Simulation summary

free pair of neutral cobalt and krypton atoms, lowest electronic state found, positive if the Kr end is positive by scalar-relativistic r²SCAN -> μ at 0.25 Å separation 3.13 D, μ at 0.3 Å separation 2.99 D, μ at 0.35 Å separation 1.43 D, μ at 0.4 Å separation 3.80 D, μ at 0.45 Å separation 3.33 D, μ at 0.5 Å separation 2.36 D